The band of the wag of CH2 bonded to C and Si (mixed with the rock of CH3 bonded to C; one mode per cell) at the reacting site after the step Si-H* + Si(nPr)Cl3 → Si-Si(nPr)Cl2* + HCl on dimerized Si(100) slab (2×1 reconstruction, one terminal H per dimer atom) (simulation cell of 1.2 nm²) was studied in GGA-PBEsol (remark: not checked against measurements; the product may have lower forms; rough, from few k-points), where its infrared intensity (per cell, summed over both in-plane directions) equals 1.0 km/mol.
Within r2SCAN+rVV10, the band of the bend of OH bonded to Si (mixed with the Si-O stretch of OH bonded to Si; 3 modes per cell) at the reacting site after the step O-H* + O-HfCl3* → (O)2HfCl2* + HCl (earlier: HfCl4 binds at O-H and loses Cl as HCl) on a-SiO<sub>2</sub> (4.1 OH/nm²) (simulation cell of 1.5 nm²) (remark: not checked against measurements; one small patch, and a learned potential made the glass; the product may have lower forms; less sure, as it couples to atoms that were held) is found to have an infrared intensity (per cell, field normal to the surface) of 91 km/mol.